Calculated properties

| Crystal | Case | Theory | Remark | Result |
|---|---|---|---|---|
| bare Ru(0001) | reaction Hf(NMe2)4 → Hf(NMe2)3* + NMe2* (Hf(NMe2)4 = tetrakis(dimethylamido)hafnium) at a full inhibitor layer of hexamethyldisilazane (bound by SiMe3(NHSiMe3) → Si2C6H18N* + ½ H2; 1.9 per nm²), 1.57 nm² cell | rev-vdW-DF2//r²SCAN+rVV10 | not checked against measurements; the inhibitors move aside, over an unknown barrier | reaction energy before product desorption, relative to the separated reactants 0.32 eV |
| the reaction CH2CC* → CHCC* + H* on Mo(110) | - | optB88-vdW//rev-vdW-DF2 | not checked against measurements | reaction energy at infinite separation of the adsorbed species -0.33 eV |
| amorphous SiO2 with 4.1 OH per nm² | reaction O-H* + SnCl4 → O-SnCl3* + HCl, 1.45 nm² cell | r²SCAN+rVV10 | not checked against measurements; one patch of a glass that a learned potential made; the slab has a lower form | reaction energy before product desorption, relative to the separated reactants -0.06 eV; reaction energy to the fully separated products, referenced to the separated reactants 0.31 eV; energy required to desorb the gaseous product 0.36 eV |
| *CH₂NH → *CH₂ + *NH on β-Mo₂N(001) (Mo/N-terminated) | - | optB88-vdW//rev-vdW-DF2 | not checked against measurements | reaction energy at infinite separation of the adsorbed species -0.28 eV |
| reaction Al(dmap)(CH3)2* → Al(dmap)(CH3)* + CH3* on Cu(111) | dmap: 1-dimethylamino-2-propoxide | optB88-vdW//rev-vdW-DF2 | this method puts whole depositions too far uphill | reaction energy at infinite separation of the adsorbed species 0.20 eV |
| decomposition of adsorbed CHCC(C)CHCHC to adsorbed CHCCCHCHC and adsorbed atomic carbon on the Ir(211) surface | - | r²SCAN+rVV10//rev-vdW-DF2 | not checked against measurements | reaction energy at infinite separation of the adsorbed species -0.42 eV |
| the reaction CH2CHCO* + O* → CH2CCO* + OH* on Rh(111) | - | r²SCAN+rVV10//rev-vdW-DF2 | not checked against measurements; the slab's lower magnetic state isn't used | reaction energy at infinite separation of the adsorbed species 0.56 eV |
| clean TiN(100) | reaction Mo(NMe2)4 → Mo(NMe2)3* + NMe2* (Mo(NMe2)4 = tetrakis(dimethylamido)molybdenum), 1.16 nm² supercell | rev-vdW-DF2//r²SCAN+rVV10 | not checked against measurements | reaction energy before product desorption, relative to the separated reactants -2.64 eV |
| bond scission of adsorbed CH₃NHCCH₂ that gives CH₂CNHCH₂* and H* on nickel (111) | - | r²SCAN+rVV10//rev-vdW-DF2 | not checked against measurements | reaction energy at infinite separation of the adsorbed species 0.08 eV |
| formation of TiI* and an adsorbed iodine atom from TiI₂* on silicon-terminated C49-type TiSi₂(021) (Miller indices for a < c < b) | - | r²SCAN+rVV10//rev-vdW-DF2 | this method puts whole depositions too far uphill | reaction energy at infinite separation of the adsorbed species -0.29 eV |
| Si(111) covered by 1 ML Cl (one per top Si atom) | etch step (*Si)2SiCl2 → the surface without it + SiCl2(g) (SiCl2 leaving; once the site has reacted with 1 HCl), 1.15 nm² surface cell | rev-vdW-DF2//r²SCAN+rVV10 | r2SCAN+rVV10 missed its lab check on desorption; includes the strain of a crowded layer | reaction energy with the separated products as the final state 1.68 eV; ΔE_des of the gaseous product 0.38 eV |
| otherwise H-passivated Si(001)-2×1 surface | reaction CH3* + H* → CH4(g) (recombinative desorption) at the two atoms of one dimer (Si-CH3 and Ge-H), 2.36 nm² surface cell | ωB97M-V//r²SCAN+rVV10 | not checked against measurements; other bonds change too; the surface rearranged as it relaxed | ΔE to the non-interacting products (reaction energy) 1.77 eV; ΔE_rxn (adsorbed products, before desorption) 1.55 eV; energy of desorption of the gaseous product 0.22 eV |